According to DFT-PBE, InCu7O4 (C2/m) (+2.4% biaxial strain in the (001) plane) has a hole effective mass (harmonic mean over directions) of 1.348 m0.
According to DFT-PBEsol, monoclinic hafnia (remark: doubtful) has a hole effective mass (harmonic mean over directions) of 2.573 m0.
According to LDA (VWN), HfSiC2 (R3m) (remark: doubtful) has a hole effective mass (harmonic mean over directions) of 1.183 m0.
At the DFT-PBEsol level, LiBiO3 (R-3c) (-3% biaxial strain in the (0001) plane) (remark: doubtful) shows a hole effective mass (harmonic mean over directions) of 2.573 m0.
At the DFT-PBEsol level, In2Ga4ScAlSe12 (P1) (+0.75% biaxial strain in the (010) plane) shows a hole effective mass (harmonic mean over directions) of 0.772 m0, a strain energy of 0.439 meV per atom and a mean in-plane normal stress in the tension-positive convention of 0.403 GPa.
According to PBE+D3(BJ), ordered AlTe0.25Se0.25S0.5 (P3m1) has a hole effective mass (harmonic mean over directions) of 0.303 m0, a Voigt–Reuss–Hill shear modulus of 18.85 GPa, a Hill-averaged Young's modulus of 47.09 GPa, a single-crystal elastic constant C11 of 95.04 GPa and a single-crystal elastic constant C12 of 25.48 GPa.
According to DFT-PBE, LiAlPF (P63mc) has a hole effective mass (harmonic mean over directions) of 0.287 m0.
At the LAK level, cubic double perovskite Rb2AgSbBr6 shows a hole effective mass (harmonic mean over directions) of 0.347 m0.
At the PBE+D3(BJ) level, ordered HfS0.5Se1.5 (P3m1) (remark: doubtful: the gap is so narrow that the bands may be inverted) shows a hole effective mass (harmonic mean over directions) of 0.251 m0.
According to SCAN, ordered Sn0.2Ge0.8Se0.2Te0.8 (Cm) (-1% isotropic strain within the (100) plane) has a hole effective mass (harmonic mean over directions) of 0.182 m0.
According to r2SCAN+D3(BJ), demicheleite-(I) (BiSI) (Pnma) (-4.5% uniaxial strain along [100], other dimensions held) has a hole effective mass (harmonic mean over directions) of 1.286 m0, a strain energy of 7.984 meV per atom and an applied uniaxial stress (σ > 0 for tension) of -1.945 GPa.
According to DFT (LDA), TaSbO5 (Pm) (+1.6% biaxial strain in the (100) plane, other dimensions held) (remark: doubtful) has a hole effective mass (harmonic mean over directions) of 1.880 m0.
According to GLLB-SC, InGa2Al3P6 (Pm) (+1% isotropic strain within the (010) plane) has a hole effective mass (harmonic mean over directions) of 0.363 m0.
According to PBE+D4, rock-salt lithium chloride (+3% isotropic strain within the (110) plane) (remark: doubtful) has a hole effective mass (harmonic mean over directions) of 1.158 m0.
At the LDA (VWN) level, Sn3SiO8 (C2/m) shows a hole effective mass (harmonic mean over directions) of 1.456 m0.
According to DFT-PBE, ordered Sn0.5Si0.5O2 (C2) (+2.4% isotropic strain within the (010) plane) has a hole effective mass (harmonic mean over directions) of 1.903 m0, a strain energy of 3.859 meV per atom and a mean in-plane normal stress in the tension-positive convention of 1.680 GPa.
According to DFT (LDA), GaAlO3 (R3c) (+1% biaxial strain in the (0001) plane, other dimensions held) has a hole effective mass (harmonic mean over directions) of 1.536 m0 and a mean in-plane normal stress in the tension-positive convention of 6.060 GPa.
According to vdW-DF-C09, scandium tantalate (ScTaO4) (Pc) (pressure: 3 GPa) (remark: doubtful) has a hole effective mass (harmonic mean over directions) of 2.427 m0.
At the DFT-PBE level, ordered AlP0.5Sb0.5 (R3m) (pressure: 8 GPa) (remark: doubtful: the gap is so narrow that the bands may be inverted) shows a hole effective mass (harmonic mean over directions) of 0.242 m0.
At the revPBE+D3 level, MgSn5O6 (P4mm) shows a hole effective mass (harmonic mean over directions) of 1.279 m0.
According to PBE+D3, silica (SiO2) (I4/mmm) (remark: doubtful) has a hole effective mass (harmonic mean over directions) of 1.677 m0.
At the GLLB-SC level, barium calcium tungstate (Ba2CaWO6) (I4/m) (+2.4% isotropic strain within the (110) plane) (remark: doubtful) shows a hole effective mass (harmonic mean over directions) of 6.187 m0.
According to DFT-PBEsol, CsPbClI2 (Pmmm) (pressure: 4 GPa) has a hole effective mass (harmonic mean over directions) of 0.352 m0.
According to DFT (r2SCAN), tetragonal PTO (+1.6% uniaxial deformation along [110], cell otherwise fixed) has a hole effective mass (harmonic mean over directions) of 0.543 m0, a strain energy of 2.469 meV per atom and an applied uniaxial stress (σ > 0 for tension) of 4.202 GPa.
According to DFT-PBEsol, ordered Cd0.5Zn0.5Te (P3m1) (-0.8% [1-100] uniaxial strain) has a hole effective mass (harmonic mean over directions) of 0.181 m0, a strain energy of 0.336 meV per atom and an applied uniaxial stress (σ > 0 for tension) of -0.380 GPa.
According to PBE+D3(BJ), ordered AlSb0.5As0.5 (P3m1) has a hole effective mass (harmonic mean over directions) of 0.233 m0, a Voigt–Reuss–Hill shear modulus of 32.50 GPa, a Hill-averaged Young's modulus of 82.85 GPa, a single-crystal elastic constant C11 of 108.5 GPa and a single-crystal elastic constant C12 of 41.72 GPa.
At the DFT-PBE level, In3AlO6 (R3) (remark: doubtful) shows a hole effective mass (harmonic mean over directions) of 1.742 m0.
According to PBE+D3(BJ), thenardite (sodium sulphate) (Fddd) (remark: doubtful) has a hole effective mass (harmonic mean over directions) of 4.079 m0.
At the GLLB-SC level, Hf3ZrS5Se3 (Pm) (+3% uniaxial strain along [100]) shows a hole effective mass (harmonic mean over directions) of 0.357 m0.
According to r2SCAN+rVV10, KLaHf2O6 (Amm2) has a hole effective mass (harmonic mean over directions) of 1.396 m0.
At the PW91 level, α-tungsten(VI) oxide (P4/nmm) (+0.75% [001] uniaxial strain) (remark: doubtful) shows a hole effective mass (harmonic mean over directions) of 1.629 m0.
At the DFT (LDA) level, Al7As4Sb3 (R3m) (+0.5% isotropic strain within the (0001) plane) shows a hole effective mass (harmonic mean over directions) of 0.269 m0, a strain energy of 0.551 meV per atom and a mean in-plane normal stress in the tension-positive convention of 0.703 GPa.